Within r²SCAN+rVV10, layered hexagonal (held flat) AlN with Fe on 16.7% of the cation sites (stress-free, one quasi-random Al40Fe8N48 cell) (remark: not checked against measurements; an electronic state is unsure) is found to have a ΔE vs. wurtzite (B4) of 192.4 meV per formula unit.